compound, symmetry, case, method, result
VPd2Pt, P4/mmm, -2.4% biaxial strain in the (100) plane, DFT-r2SCAN, density of states within about 0.2 eV of the Fermi energy 0.786 states/eV per atom; mean magnitude of the group velocity on the Fermi surface 3.045 10⁵ m/s; near-EF spin polarization 71.38 %; maximum site-projected spin moment 1.616 μB; strain-induced change in total energy 16.68 meV per atom; average in-plane stress (tensile positive) -6.800 GPa
Hf3MoC2Si2, P3m1, -, DFT-PBEsol, density of states within about 0.2 eV of the Fermi energy 0.330 states/eV per atom; Voigt–Reuss–Hill shear modulus 120.6 GPa; VRH Young's modulus 298.6 GPa; elastic stiffness constant C11 310.6 GPa; elastic stiffness constant C12 111.1 GPa; elastic stiffness constant C13 134.5 GPa
CrRh4, I4/mmm, -, DFT-HSE06, density of states within about 0.2 eV of the Fermi energy 0.703 states/eV per atom
YZnNiGe2, I-4m2, -, r2SCAN+rVV10, density of states within about 0.2 eV of the Fermi energy 0.221 states/eV per atom
SnTaF6, Fm-3m, on the lattice of FeTaF6, DFT-r2SCAN, density of states within about 0.2 eV of the Fermi energy 1.536 states/eV per atom
HfZrInGa, P4mm, -, DFT-r2SCAN, density of states within about 0.2 eV of the Fermi energy 0.606 states/eV per atom; mean magnitude of the group velocity on the Fermi surface 4.560 10⁵ m/s; orientationally averaged unscreened plasma frequency 4.750 eV; intraband plasma energy for polarisation parallel to the basal plane 5.426 eV; c-axis Drude plasma frequency 2.970 eV; orientationally averaged ρλ figure of merit 13.23 10⁻¹⁶ Ω m²
CaLa2AlO, P4/mmm, -, DFT-PBEsol, density of states within about 0.2 eV of the Fermi energy 0.514 states/eV per atom; Voigt–Reuss–Hill shear modulus 41.20 GPa; VRH Young's modulus 102.7 GPa; elastic stiffness constant C11 139.3 GPa; elastic stiffness constant C12 32.24 GPa; elastic stiffness constant C13 40.98 GPa
Sc3S4, I4/mmm, +1.6% biaxial strain in the (100) plane, vdW-DF2, density of states within about 0.2 eV of the Fermi energy 0.350 states/eV per atom; strain-induced change in total energy 5.501 meV per atom; average in-plane stress (tensile positive) 2.552 GPa
La3AlS, Pm-3m, -, r2SCAN-L, density of states within about 0.2 eV of the Fermi energy 0.615 states/eV per atom
Ir2Si, Fm-3m, -, DFT-PBEsol, density of states within about 0.2 eV of the Fermi energy 0.818 states/eV per atom; mean magnitude of the group velocity on the Fermi surface 6.596 10⁵ m/s; Voigt–Reuss–Hill shear modulus 74.02 GPa; VRH Young's modulus 203.9 GPa; elastic stiffness constant C11 474.9 GPa; elastic stiffness constant C12 177.3 GPa
ZrIr2Ga, I4/mmm, -, DFT (LDA), density of states within about 0.2 eV of the Fermi energy 0.257 states/eV per atom; mean magnitude of the group velocity on the Fermi surface 8.132 10⁵ m/s
Zr4CN3, Cmmm, -, DFT-r2SCAN, density of states within about 0.2 eV of the Fermi energy 0.291 states/eV per atom
MgRh2Zn, Fm-3m, -, DFT-r2SCAN, density of states within about 0.2 eV of the Fermi energy 0.592 states/eV per atom; mean magnitude of the group velocity on the Fermi surface 6.007 10⁵ m/s; orientationally averaged unscreened plasma frequency 7.020 eV; orientationally averaged ρλ figure of merit 7.536 10⁻¹⁶ Ω m²
Ta2NbGe6, C222, -, WC, density of states within about 0.2 eV of the Fermi energy 0.400 states/eV per atom
NbV2CN2, Amm2, -, SCAN, density of states within about 0.2 eV of the Fermi energy 0.573 states/eV per atom
AlAgZn, P-6m2, on the lattice of MgAgZn, LDA (VWN), density of states within about 0.2 eV of the Fermi energy 0.349 states/eV per atom; mean magnitude of the group velocity on the Fermi surface 9.331 10⁵ m/s